First-principles data

| Formula | Symmetry | Case | Theory | Electron affinity [eV] |
|---|---|---|---|---|
| MgHgCd2S4 | I-42m | (110)-oriented surface, MgHgS2-terminated, with Cd2S2 beneath, from the bulk band edges | r²SCAN+rVV10 | 4.7 |
| YZr2F11 | Ibam | (100) surface, ending in F (out of ZrF) over 2 F, Zr (out of ZrF) and 2 F, from the bulk band edges | DFT-HSE06 | 4.3 |
| SnP2O3Cl8 | P-1 | (001) surface, ending in half a plane of Cl over half a plane of Cl and P, from the bulk band edges | r²SCAN+rVV10 | 3.5 |
| CoAuF6 | P-1 | (-212)-oriented surface, terminated by half a plane of F, with half a plane of F and F beneath, from the bulk band edges | DFT-HSE06 | 7.3 |
| BaCrF5 | P2_12_12_1 | (010)-oriented surface, terminated by half a plane of F, with BaCrF, F, half a plane of F and F beneath, from the bulk band edges | DFT-HSE06 | 2.4 |
| ZnWO4 | P2/c | (010) surface, ending in 2 O over Zn, from the bulk band edges | DFT-r2SCAN | 4.1 |
| Zr2N2Se | P63/mmc | (0001) surface, ending in half a plane of Se over Zr, from the bulk band edges | DFT-HSE06 | 5.4 |
| monoclinic ruthenium tetraphosphide | - | (001)-oriented surface, terminated by half a plane of P, with P beneath, from the bulk band edges | DFT-r2SCAN | 4.4 |
| KBaFeO3 | Cmce | (021)-oriented surface, Ba-terminated, with O beneath, from the bulk band edges | r²SCAN+U | 0.1 |
| titanium borate | C2/c | (10-1)-oriented surface, O-terminated, with TiBO beneath, from the bulk band edges | DFT-HSE06 | 3.0 |
| Sr6HfO8 | Fm-3m | (210)-oriented surface, terminated by Sr2O2 (out of Sr4O2), with O beneath, from the bulk band edges | DFT-r2SCAN | 0.6 |
| matlockite-type calcium chloride fluoride | - | (103)-oriented surface, CaCl-terminated, with F beneath, from the bulk band edges | DFT-HSE06 | 0.7 |